L21 Ni$_{2}$TiSn | r2SCAN+rVV10 | magnetic moment: 0.00 μB/atom
cubic perovskite potassium manganese trifluoride in Pm$\bar{3}$m, No. 221 | LDA (remark: in its own antiferromagnetic order) | magnetic moment: 0.00 μB/atom
orthorhombic Cd1 Ce1 Cs1 Se3 in Cmcm, No. 63 | r2SCAN | magnetic moment: 0.17 μB/atom
α-iron sesquioxide | BLYP (remark: in its own antiferromagnetic order) | magnetic moment: 0.00 μB/atom [experiment: saturation moment per atom 0.002 μB (α (hematite), in a saturating field, along perpendicular to [111], weak ferromagnetic moment of canted antiferromagnet)]